First-principles data

compound & symmetry & system & method & result & experiment \\
\hline
rock-salt zirconium nitride & No. 225 & - & DFT (PBEsol) & bulk elastic modulus 270 GPa & bulk modulus = 248 GPa \\
wurtzite AlAs & P63mc & +3% biaxial strain in the (0001) plane & SCAN & lowest zone-center optical phonon frequency (negative if imaginary) 73.49 cm^-1 & - \\
CuTi$_{2}$W$_{3}$ & No. 5 & - & DFT (PBEsol) & unit cell dimension a 5.143 angstrom; b-axis lattice constant 8.061 angstrom; lattice parameter c 4.989 angstrom; ρ$_{calc}$ 12.87 g/cm³; mean distance to the closest neighbouring atom 2.625 angstrom; conventional unit-cell parameter β 117.6 degrees & - \\
AlO$_{6}$V$_{3}$ & No. 146 & +2.4% [0001] uniaxial strain & DFT (PBE) & density of states N(E) averaged over approximately E$_{F}$ ± 0.2 eV 0.661 states/eV per atom; spin polarization near the Fermi level 99.70 %; largest local magnetic moment (spin contribution) 1.866 μ_B; strain energy 3.917 meV/atom; σ (uniaxial, tension positive) 5.576 GPa & - \\